When an N dangling bond (backed by two Ga and one Al) with added F near the interface of SiO2 on the polar faces of Al0.25Ga0.75N (1.1 Å into the Al0.25Ga0.75N from interface 2, the N face, (000-1), of Al0.25Ga0.75N against SiO2) is calculated with DFT-HSE06 (remark: one site in one model; the site was built around H, so may be tight; a lower structure may be missing; not checked against measurements), the EB for F relative to F_i 4.8 Å into Al0.25Ga0.75N (EF at Al0.25Ga0.75N VBM, EB > 0 bound) is 3.20 eV and the F trapping energy relative to the F interstitial 4.8 Å into Al0.25Ga0.75N (positive = bound), EF at the gap center of Al0.25Ga0.75N is 1.23 eV.